First-principles data

Mg<sub>2</sub>Pd<sub>3</sub>Sb in P-3m1, -2.4% biaxial strain in the (0001) plane by PET-MAD-S 1.6 (machine-learned potential) => energy relative to the unstrained cell 11.55 meV/atom, mean in-plane stress, positive in tension -4.734 GPa
InAl6P6As in R3m by revPBE0 => calculated smallest direct gap 3.582 eV, shear modulus (Hill average) 47.37 GPa, Young's modulus (Hill average) 119.5 GPa, elastic constant C11 154.8 GPa, elastic constant C12 51.93 GPa, elastic constant C13 42.74 GPa
wurtzite CdSe by r2SCAN => lattice constant a 4.340 Å, lattice constant c 7.079 Å, density 5.505 g/cm³, mean distance to the nearest neighbour 2.655 Å, mean distance from Se to its 4 nearest neighbours 2.657 Å; vs lab value: a = 4.3, c = 7.002 Å (wurtzite), density = 5.66 g/cm³ (cadmoselite, wurtzite type, X-ray density)
SnPt<sub>2</sub>Se<sub>6</sub> in R-3 by r2SCAN+D3(BJ) => energy of formation -0.5 eV/atom